DD-RSH-CAM predicts that Ga3PO7 [R3m] has a calculated band gap of 7.6 eV.

PET-OMat-S (machine-learned potential) predicts that GaPd4 [Cmmm] (at the lattice parameters of Pd4Si) has a lowest zone-center optical phonon frequency (negative if imaginary) of 111.1 cm^-1.